crystal; symmetry; case; functional; result
ZnInGaS4; I-4, No. 82; with the lattice vectors of ZnInGaSe4; DFT-HSE06; theoretical smallest valence-to-conduction band gap at the same k-point 2.378 eV
Sc3SbBi2; P-3m1, No. 164; -; MACE-MPA-0 (machine-learned potential); cell volume per atom 26.7 Å^3/atom